Calculations on the (100) surface of BaMgAu2Zn (space group I-4m2) (4.3 Å film) with HSE06 (remark: doubtful) yield a workfunction of 2.8 eV.
Calculations on a (1 1 1) slab of L12 Cu₃Zn (film thickness 6.3 Å) with AM05 yield a workfunction of 4.6 eV.
Calculations on the (0001) surface of Fe3Ir (space group R-3m) (5.1 Å film) with HSE06 (remark: doubtful) yield a workfunction of 4.2 eV.
Calculations on a (0 1 0) slab of La₆PS₅ (space group C2/m, monoclinic) (film thickness 18.6 Å) with HSE06 yield a workfunction of 2.0 eV.